DFT-r2SCAN gives the Si–Be complex (SiAl–BeAl) in wurtzite AlN in P6_3mc, no. 186 (Cs-symmetric defect, net charge +1) an average Be–N bond length over 2 bonds to the defect Be of 1.703 Å, an average Si–N bond length over 4 bonds to the defect Si of 1.779 Å and a total spin magnetic moment of 1 Bohr magnetons.